First-principles data

| formula | symmetry | system | functional | remark | result |
|---|---|---|---|---|---|
| a-InGaO (In:Ga = 1:1) | - | O atom (bonded to 2 In and 2 Ga; 3.77 Å from the defect) at interstitial H (charge +1; as a hydroxyl; nearest metals Ga at 2.4 Å, In at 2.7 Å, Ga at 2.8 Å, In at 2.9 Å and In at 3.1 Å) | LAK on r2SCAN geometries | such values missed their lab check; a learned potential made the glass; includes a lasting rearrangement of the glass | ¹⁷O NMR quadrupolar coupling parameter C_Q 2.78 MHz |
| normal-density amorphous SiO2 generated by bond switching | - | one CH4 molecule, lowest-energy interstitial site of one cell, centre 3.07 Å from the nearest pristine host atom, shortest contact with the host H···O 2.56 Å, static configuration | r2SCAN+rVV10 | the glass is a bond-switching model | total Bader charge of the molecule 0.01 e; maximum intramolecular bond length d_max 1.092 angstrom; displacement of the most displaced atom of the amorphous host 0.10 angstrom; strain energy stored in the glass 0.02 eV |
| first transition state in the aqueous cleavage of the Si-O bond of Si(OH)-O at a corner of the prism Si6O9, on the edge between its two triangles, whose other corners bear H (a cluster model of SiO2) by F⁻ | - | 3 further explicit waters, etchant at 1 mol/L, associative path; at this point: Si-F forms | ωB97M-V/SMD//B3LYP-D4 | - | Wiberg index of the scissile Si–O bond to the leaving group 0.68; IAO charge on the central Si atom 1.91 e; IAO charge on the leaving O -1.00 e; WBI(Si–F, forming) 0.17 |
| gaseous W(vinyl)Cl4 | - | name: tetrachloro(vinyl)tungsten | ωB97M-V//ωB97X-D3(BJ) | not checked against measurements | adiabatic electron affinity 3.16 eV |
| OH-terminated amorphous Al2O3 (7.2 OH nm⁻²) | - | reaction C4H10O3P* + H2 → BuPO3H2 + H* at a full inhibitor layer of butylphosphonic acid (bound by BuPO3H2 + OH* → PC4H10O3* + H2O; 5.4 per nm²), 1.11 nm² surface unit cell, gas-phase pressure of 10 Pa | transition-state theory on optB88-vdW//r2SCAN+rVV10 | r2SCAN+rVV10 missed its lab check on layers' densities and losses; a higher saddle may lie on the way; one patch of a glass that a learned potential made; the reference surface relaxed to a lower form; the slab has a lower form | activation energy for reaction out of the adsorbed state from the Arrhenius equation at 250 °C 1.89 eV; log10[k(250 °C)/s⁻¹] for the adsorbed precursor state reacting -7.7; base-10 logarithm of the reverse rate coefficient in s⁻¹ at 250 °C 10.9; base-10 logarithm of the reactive sticking coefficient, 250 °C -20.5 |
| GaN(10-10) with one NH2 adsorbed at each top-layer Ga site and one H at each top-layer N site | - | adsorbed product of the step N-H* + MoO2Cl2 → N-MoO2Cl* + HCl, surface concentration Γ = 1.01 nm⁻² | r2SCAN on r2SCAN+rVV10 geometries | the product may have lower forms | E_vac(with adsorbate) − E_vac(without adsorbate) 1.41 eV |
| the gas-phase dissociative ionization e⁻ + SnMe2(OMe)2 → SnMe(OMe)2 + CH3⁺ + 2 e⁻ | - | - | r2SCAN-D4//ωB97X-D3(BJ) | not checked against measurements | thermochemical threshold at 0 K 12.70 eV |
| Ag | Fm-3m, No. 225 | P at an interstitial site | DFT-r2SCAN | - | defect relaxation volume (216-site supercell) 29.1 Å^3; separation between the defect atom and its nearest Ag neighbour 2.38 angstrom; Q_Bader(P), defect atom -0.31 e |
| gas-phase reaction CF3CHO → CF3 + HCO | - | - | r2SCAN+rVV10//PBE0-D3(BJ) | not checked against measurements | enthalpy of reaction at 298 K 319.1 kJ mol⁻¹ |
| CH2CH(C)O/Mo(321) | - | - | RPBE//rev-vdW-DF2 | the same calculation in rev-vdW-DF2 missed its lab check | reaction energy to form it from the gases CH4, H2O and H2 2.95 eV |
| gas-phase dissociative electron attachment e⁻ + LaH(NHMe)2 → LaH(NHMe) + NHMe⁻ | - | - | PBE0-D3(BJ)//ωB97X-D3(BJ) | not checked against measurements | thermochemical threshold at 0 K 3.36 eV |
| ZrO2:Sr (Pca2₁, 3.12% cation-site substitution, 1.56% of O sites vacant for charge balance) | - | (111)-oriented film at -2% biaxial strain, single Zr31SrO63 special quasirandom structure | r2SCAN+rVV10 | - | Z*(Sr), mean 2.67 e; Z*(Zr), mean 5.35 e; Z*(O), mean -2.67 e |